Crystal; Case; Method; Remark; Core-level O 1s binding energy (from the vacuum level of the adsorbate-free surface, calibrated to one measured line) [eV]; Core-level O 1s binding-energy shift (relative to the substrate's own line) [eV]
(101)-oriented α-cristobalite SiO2 with surface concentrations of 2.4 × 10¹⁴ OSi(CH3)3/cm² and 2.4 × 10¹⁴ OH/cm²; "surface O atom (bonded to H and Si, and to Ta of the adsorbate; 3.3 Å below the adsorbate-free surface's top heavy atom) beside intact adsorbed TaCl5, adsorbed at a surface density of 0.61 × 10¹⁴ per cm²"; PBEsol ΔSCF on r2SCAN+rVV10 geometries; "its lab check passed, but had no case like this; one of several forms of this termination"; 538.67; 1.45
OH-terminated amorphous Al2O3 (7.2 OH nm⁻²); "surface O atom (bonded to H and Al, and to Hf of the adsorbate; 0.5 Å below the adsorbate-free surface's top heavy atom) beside reacted Hf(NEtMe)4 (turned into C12H33HfN4 (with H from the slab, on O)), adsorbed at a surface density of 0.45 × 10¹⁴ per cm²"; PBEsol ΔSCF on r2SCAN+rVV10 geometries; "its lab check passed, but had no case like this; one small patch, and a learned potential made the glass; the surface is metastable, as it has a lower form; other products may be lower"; 537.00; 0.95
hydroxyl-covered monoclinic HfO2(-111) with OH densities of 2.3 nm⁻² (terminal) and 2.3 nm⁻² (bridging); "O atom (in C9H21HfO3; bonded to C and Hf, and to Hf of the surface; one of 2 alike) of the adsorbed product of the step O-H* + Hf(OiPr)4 → O-Hf(OiPr)3* + iPrOH, adsorbed at a surface density of 0.76 × 10¹⁴ per cm²"; PBEsol ΔSCF on r2SCAN+rVV10 geometries; "its lab check passed, but had no case like this; the product may have lower forms"; 536.69; 1.34